Simulation summary

low-density non-crystalline InGaZnO4 (mass density 4.75 g/cm³), O atom (bonded to 1 In and 2 Ga; 3.19 Å from the defect) at interstitial H (charge -1; as a hydroxyl; nearest metals Zn at 2.5 Å, In at 2.7 Å, In at 2.7 Å, Ga at 2.9 Å and Ga at 3.6 Å) / HSE06 on r2SCAN geometries (remark: such values missed their lab check; a learned potential made the glass; it may ionize in a larger cell; metals trap two of the electrons, and in HSE06 such forms are almost never as stable as charge +1) / quadrupole coupling C_Q of ¹⁷O: 4.42 MHz
amorphous mixed oxide of indium, gallium and zinc in the atomic proportions 5:1:3, O atom (bonded to 2 In and 1 Ga; 2.85 Å from the defect) at an O vacancy (charge +2; the missing O was bonded to 2 In and 1 Zn; nearest metals Zn at 2.2 Å, In at 2.3 Å, In at 2.7 Å, Zn at 3.2 Å and In at 3.3 Å) / r²SCAN (remark: such values missed their lab check; a learned potential made the glass) / quadrupole coupling C_Q of ¹⁷O: 5.03 MHz / field-gradient asymmetry η: 0.77
a-In-Ga-O (cation ratio In:Ga = 1:1), O atom (bonded to 3 In; to 4 In without the defect; 2.69 Å from the defect) at an O vacancy holding one H (charge -1; as H on metal; the missing O was bonded to 3 In; nearest metals In at 1.6 Å, In at 2.1 Å, Ga at 3.1 Å, In at 3.5 Å and In at 3.6 Å) / HSE06 on r2SCAN geometries (remark: such values missed their lab check; a learned potential made the glass; it may ionize in a larger cell; metals trap two of the electrons, and in HSE06 such forms are almost never as stable as charge +1) / quadrupole coupling C_Q of ¹⁷O: 4.77 MHz
amorphous mixed oxide of indium, gallium and zinc in the atomic proportions 1:1:2, O atom (bonded to 1 Ga and 2 Zn; 3.70 Å from the defect) at an O vacancy (charge 0; the missing O was bonded to 2 Ga and 1 Zn; nearest metals Ga at 1.5 Å, Ga at 1.8 Å, Ga at 3.2 Å, Zn at 3.3 Å and Zn at 3.4 Å) / r²SCAN (remark: such values missed their lab check; a learned potential made the glass; includes a lasting rearrangement of the glass) / quadrupole coupling C_Q of ¹⁷O: 5.28 MHz / field-gradient asymmetry η: 0.52
amorphous In-Ga-Zn oxide (In:Ga:Zn = 1:2:1), O atom (bonded to 1 In, 1 Ga and 1 Zn at 1.79 to 2.11 Å), defect-free, quenched sample 4 / HSE06 on r2SCAN geometries (remark: such values missed their lab check; a learned potential made the glass) / quadrupole coupling C_Q of ¹⁷O: 4.99 MHz
amorphous mixed oxide of indium, gallium and zinc in the atomic proportions 3:1:2, O atom (bonded to 2 In and 1 Ga at 1.81 to 2.23 Å), defect-free, quenched sample 6 / r²SCAN (remark: such values missed their lab check; a learned potential made the glass) / quadrupole coupling C_Q of ¹⁷O: 5.18 MHz / field-gradient asymmetry η: 0.62
a-Ga2O3, O atom (bonded to 3 Ga; 2.95 Å from the defect) at interstitial H (charge -1; as H on metal; nearest metals Ga at 1.5 Å, Ga at 3.0 Å, Ga at 3.1 Å, Ga at 3.1 Å and Ga at 3.2 Å) / HSE06 on r2SCAN geometries (remark: such values missed their lab check; a learned potential made the glass; usually not the lowest form at this charge) / quadrupole coupling C_Q of ¹⁷O: 5.03 MHz
amorphous In-Ga-Zn oxide (In:Ga:Zn = 2:1:3), O atom (bonded to 1 Ga and 3 Zn; 2.99 Å from the defect) at an O vacancy (charge 0; the missing O was bonded to 1 In, 1 Ga and 2 Zn; nearest metals Ga at 1.7 Å, In at 1.9 Å, Zn at 2.0 Å, Zn at 2.6 Å and Ga at 2.8 Å) / HSE06 on r2SCAN geometries (remark: such values missed their lab check; a learned potential made the glass; it may ionize in a larger cell; the sign means little, as η is near 1) / quadrupole coupling C_Q of ¹⁷O: -1.81 MHz
amorphous mixed oxide of indium, gallium and zinc in the atomic proportions 1:3:2, O atom (bonded to 1 In, 2 Ga and 1 Zn; to 2 Ga and 1 Zn without the defect; 3.64 Å from the defect) at an O vacancy (charge +2; the missing O was bonded to 1 In and 2 Ga; nearest metals Ga at 2.3 Å, In at 2.3 Å, Ga at 2.8 Å, Ga at 3.2 Å and Ga at 3.2 Å) / LAK on r2SCAN geometries (remark: such values missed their lab check; a learned potential made the glass) / quadrupole coupling C_Q of ¹⁷O: 3.63 MHz
a-In-Zn-O (cation ratio In:Zn = 1:2), O atom (bonded to 2 In and 2 Zn; 3.50 Å from the defect) at an O vacancy holding two H (charge +2; as one H on metal and a hydroxyl; the missing O was bonded to 2 In and 2 Zn; nearest metals Zn at 2.0 Å, In at 2.1 Å, In at 2.6 Å, Zn at 3.0 Å and Zn at 3.0 Å) / r²SCAN (remark: such values missed their lab check; a learned potential made the glass) / quadrupole coupling C_Q of ¹⁷O: 6.29 MHz / field-gradient asymmetry η: 0.48
amorphous mixed oxide of indium, gallium and zinc in the atomic proportions 5:1:6, O atom (bonded to 1 Ga and 3 Zn at 1.87 to 2.14 Å), defect-free, quenched sample 3 / LAK on r2SCAN geometries (remark: such values missed their lab check; a learned potential made the glass; the sign means little, as η is near 1) / quadrupole coupling C_Q of ¹⁷O: -4.24 MHz
amorphous mixed oxide of indium, gallium and zinc in the atomic proportions 3:1:1, O atom (bonded to 1 In and 2 Ga; 3.74 Å from the defect) at interstitial H (charge -1; as H on metal; nearest metals In at 1.8 Å, Ga at 1.9 Å, In at 2.8 Å, In at 3.0 Å and In at 3.2 Å) / HSE06 on r2SCAN geometries (remark: such values missed their lab check; a learned potential made the glass; usually not the lowest form at this charge) / quadrupole coupling C_Q of ¹⁷O: 5.30 MHz
amorphous In-Ga-Zn oxide (In:Ga:Zn = 4:1:1), O atom (bonded to 2 In and 2 Ga; 3.82 Å from the defect) at interstitial H (charge -1; as H on metal; nearest metals In at 1.9 Å, In at 2.2 Å, In at 2.5 Å, In at 2.6 Å and Zn at 3.2 Å) / LAK on r2SCAN geometries (remark: such values missed their lab check; a learned potential made the glass; usually not the lowest form at this charge; includes a lasting rearrangement of the glass) / quadrupole coupling C_Q of ¹⁷O: -2.29 MHz
amorphous mixed oxide of indium, gallium and zinc in the atomic proportions 4:2:3, O atom (bonded to 1 In and 2 Ga; 2.87 Å from the defect) at an O vacancy (charge 0; the missing O was bonded to 1 In, 1 Ga and 2 Zn; nearest metals Ga at 1.7 Å, Zn at 1.9 Å, Zn at 2.0 Å, In at 2.9 Å and Ga at 3.2 Å) / r²SCAN (remark: such values missed their lab check; a learned potential made the glass) / quadrupole coupling C_Q of ¹⁷O: 4.95 MHz / field-gradient asymmetry η: 0.53
amorphous In-Ga-Zn oxide (In:Ga:Zn = 1:3:6), O atom (bonded to 1 In, 1 Ga and 2 Zn; 2.85 Å from the defect) at an O vacancy holding one H (charge -1; as H on metal; the missing O was bonded to 1 In, 2 Ga and 1 Zn; nearest metals Ga at 1.7 Å, Ga at 1.7 Å, Zn at 1.9 Å, In at 2.6 Å and Ga at 3.2 Å) / r²SCAN (remark: such values missed their lab check; a learned potential made the glass; metals trap two of the electrons, and in HSE06 such forms are almost never as stable as charge +1) / quadrupole coupling C_Q of ¹⁷O: 3.32 MHz / field-gradient asymmetry η: 0.30